Calculated properties

OH-terminated amorphous SiO$_{2}$ (4.1 OH/nm²), reaction O-H* + SiH2(NHtBu)2 → O-SiH2(NHtBu)* + tBuNH2 (first ligand exchange), 1.45 nm² cell by HSE06-D3(BJ)//r²SCAN+rVV10 (remark: not checked against measurements; one patch of a glass that a learned potential made) → E$_{ads}$ of the unreacted molecule (negative = bound) -1.38 eV, ΔE$_{rxn}$ from the separated reactants to the separated products -0.94 eV, energy of the separated products relative to the separated reactants, at the best site found -1.42 eV, energy of the adsorbed products relative to the separated reactants, before desorption -1.53 eV, desorption energy of the gas-phase product 0.59 eV
Cl-terminated Si(100)-(2×1), one Cl per dimer atom, etch step (*Si)2(*SiCl)Si• + CH3Cl(g) → (*Si)2(*SiCl)SiCl + CH3(g) (the dangling bond taking Cl from CH3Cl), 1.18 nm² cell by HSE06-D3(BJ)//r²SCAN+rVV10 with a CCSD(T) cluster correction (remark: not checked against measurements) → adsorption energy E$_{ads}$ prior to reaction, with negative values for exothermic adsorption -0.27 eV, ΔE$_{rxn}$ (separated reactants → separated products) -0.49 eV, ΔE from separated reactants to adsorbed products, prior to desorption -0.60 eV, desorption energy of the volatile product 0.11 eV